Q: What does RPBE on r2SCAN+rVV10 geometries give for a shorted capacitor of monoclinic (P21/c) ZrO2 (001) between Si-ended CoSi2(001) electrodes (8 cation planes thick, clamped to the polar phase's lattice, twofold axis a along the polar phase's long axis, fluorite-type CoSi2 strained to fit the film, abrupt single-domain model) (remark: the same calculation in HSE06 missed its lab check)?
A: The n-type Schottky barrier height ΦBn (mean of the two interfaces) is 0.59 eV and the p-type SBH (average of both contacts) is 3.23 eV.

Task: estimate the HSE06 ΔSCF on r2SCAN+rVV10 geometries result for a C atom (in C12H34HfN4; bonded to 3 H and N; C-N 1.45 Å) of reacted Hf(NEtMe)4 (turned into C12H34HfN4 (with H2 from the slab, on O)) on silanol-terminated SiO2 (α-cristobalite, (101) face) with 4.9 single ≡Si–OH sites per nm² (coverage 0.61 per nm²) (remark: not checked against measurements; other products may be lower).
Answer: XPS chemical shift of C 1s referenced to C bonded to 3 H and one N in TEMAHf vapor 1.38 eV

Q: What does HSE06 ΔSCF on r2SCAN+rVV10 geometries give for an N atom (in CH5GaN; bonded to 2 H and Ga; accepting 2 H bonds from N, donating an H bond to N) of the adsorbed product of the step N-GaMe2* + NH3 → N-GaMe(NH2)* + CH4 (earlier: GaMe3 binds at N-H and loses Me as CH4) on β-Si3N4(0001) with 6.0 NH2 and 6.0 NH per nm² (coverage 0.67 per nm²) (remark: its lab check passed, but had no case like this; the product may have lower forms)?
A: The N 1s XPS binding energy referred to the vacuum level of the surface before adsorption and calibrated to a single measured peak is 401.23 eV and the nitrogen 1s core-electron binding energy shift (ΔCEBE) from the same level in the substrate is 0.79 eV.

Q: What does PBE0-D3(BJ)//ωB97X-D3(BJ) give for the InCl2(NH3)⁻ + Cl dissociation channel of electron attachment to an isolated InCl3(NH3) molecule (remark: not checked against measurements)?
A: The Eth (thermochemical, 0 K) is 1.31 eV.

Q: What does LDA give for Gd-doped, O-deficient anatase TiO2 (2 Gd_Ti + 1 V_O in 16 f.u.) (lowest arrangement found, stress-free, space group P1) (remark: not checked against measurements; the anatase cell is probably only metastable; 4f levels left out)?
A: The calculated band gap Eg is 2.1 eV.

Q: What does r2SCAN+rVV10//rev-vdW-DF2 give for the (101) surface of NbAl3 [I4/mmm] (outer planes as cut: Al/Al/Nb/Al at depths of 0.0/0.9/1.8/2.6 Å, axes: 3.8 × 3.8 × 8.6 Å) (remark: not checked against measurements)?
A: The E_vac − EF is 3.9 eV.

Task: estimate the r2SCAN+rVV10 result for the reaction Si-H + NH3 → Si-NH2 + H2 of one molecule with one Si-H bond in amorphous SiC:H with a hydrogen content of 42 at.% (simulation cell Si40C44H60) (at one 1.5 Å bond picked for a low product, with the attacked Si bonded to 1 H and 3 C, and the leaving H to 1 Si, at the transition state) (remark: the glass is a bond-switching model; other bonds change too).
Answer: imaginary frequency ν‡ with the rest of the glass network frozen 544 cm^-1, Si(attacked)–H(leaving) distance 2.73 Å, separation between the Si under attack and the incoming molecule's N 1.78 Å, N–H distance (N from the molecule, H the transferred atom) 1.28 Å and H(leaving)–H(transferred) distance 0.95 Å

Task: estimate the DD-RSH-CAM result for Ge-site Cu (Cu_Ge) in ordered Ge0.25Si0.75 [P-4m2] (an ordered alloy) (remark: less sure for a partly filled d or f shell; this method missed its lab check).
Answer: charge-state transition level (0/-) referenced to the VBM 0.45 eV and charge-state transition level (0/-) under the CBM 0.44 eV

Task: estimate the r²SCAN result for substitutional Pt (Pt_C) in cubic diamond (carbon) (charge +1, 1 unpaired electron) (remark: rough, as its electronic state depends on the k-points; the force constants are rough).
Answer: smallest eigenvalue of the on-site force-constant matrix of Pt 46.7 eV/Å², Pt self-force constant in the principal direction of intermediate stiffness 46.7 eV/Å² and maximum principal value of the onsite force-constant tensor Φii of the platinum atom 49.9 eV/Å²

Q: What does r²SCAN give for an F atom in an interstitial site of the asymmetric 70° (10 -6 -4 1)/(8 -6 -2 -9) GB in hcp Ru (site ranked 1 of 79 from the most stable by a learned potential, 0.99 solute atoms per nm²) (remark: not checked against measurements; the solute changed the boundary's structure)?
A: The ΔE_seg (reference: solute at its most stable site in bulk Ru, negative = favourable) is -2.70 eV.

Task: estimate the rev-vdW-DF2 with HSE06 band edges result for a Mo interstitial (Mo_i) in cubic boron monoarsenide (with the pure elements as reservoirs) (remark: a lower state may be missing; not checked against measurements).
Answer: formation energy (EF = Eg/2) 5.21 eV and preferred defect charge q with the electron chemical potential at mid-gap 0.00 e

Task: estimate the B2GP-PLYP-D3(BJ)//ωB97X-D3(BJ) result for the gas-phase dissociative ionization e⁻ + Mo(iPrCp)H2 → Mo(iPrCp)H⁺ + H + 2 e⁻ (remark: not checked against measurements; a ground state's spin is unsure).
Answer: Eth (thermochemical, 0 K) 8.76 eV